Simulation summary

Compound  Space group  Functional  V/N [Å³/atom]
monoclinic Cu₃Zr₂TiN₆  C2/m  MACE-MPA-0 (machine-learned potential)  11.8